[r²SCAN] monoclinic In2Al2PAsSb2 in Cm, -1.5% uniaxial strain along [100] (remark: without LO-TO splitting): ω_max(Γ) = 360 cm^-1
[r²SCAN] rhombohedral Al2BiLaO6 in R3, +3% biaxial strain in the (0001) plane, other dimensions held (remark: doubtful): ne − no = -0.055
[PBEsol] orthorhombic BaSi6N8O in Imm2, -2.4% biaxial strain in the (001) plane: min. optical phonon freq. at Γ (imag. as negative) = 72.28 cm^-1, direction-averaged optical dielectric constant = 4.305, mean long-wavelength refractive index = 2.075
[HSE06] monoclinic Cu4LiNaK2Se4 in C2/m: calculated energy band gap = 1.31 eV
[SG4] inverse perovskite InTi3N, +1.5% uniaxial strain along [001] (remark: without LO-TO splitting): ω_max(Γ) = 616 cm^-1
[evGW0@r2SCAN] orthorhombic Cs2AsNO6 in Pmm2: calculated energy band gap = 6.43 eV
[HSE06+D3] CdI2-type VI2 in P-3m1, +1.5% uniaxial strain along [1-100]: maximum local spin moment = 2.702 Bohr magnetons, total energy per atom referenced to zero strain = 1.192 meV/atom, uniaxial stress (+ tensile, − compressive) = 0.757 GPa
[vdW-DF-C09] tetragonal Ru3Ti5 in P4/mmm: V/N = 14.7 Å³/atom